First-principles data

transition-state theory on optB88-vdW//r2SCAN+rVV10 run on bare Ru(0001) surface, reaction TiBr4 → TiBr3* + Br*, 1.01 nm² cell, gas at 10 Pa (remark: r2SCAN+rVV10 missed its lab check on sticking probabilities; a higher saddle may lie on the way; other bonds change too) finished: log10 of the back-reaction rate constant in s⁻¹ at 250 °C = 10.2